DFT results

[r2SCAN+rVV10] Cu(111)/LiNbO3(11−20) (lithium niobate type) interface: interfacial distance = 1.79 Å
[r2SCAN+rVV10] Ir(111)/NiSi(111) (MnP type) interface: interfacial distance = 1.71 Å